DFT results

With r2SCAN + T-matrix and Boltzmann transport, we obtain for a Ga$_\text{Al}$ center in alpha-Al$_{2}$O$_{3}$ (#167) (isotropic average, with 1e20 neutral defects per cm³) (remark: this method missed its lab check) a drop in κ$_{lat}$ at T = 300 K of 14 % and an additional thermal resistivity at 300 K of 4.3 m K/kW.

With PBE0-D3(BJ)//ωB97X-D3(BJ), we obtain for the encounter complex in the gas-phase protolytic reaction of AlCl₃ with H₂O₂ yielding Al(OOH)Cl₂ and HCl (spin-zero state) (remark: not checked against measurements) a ΔH(298 K) relative to separated reactants of -103.2 kJ/mol.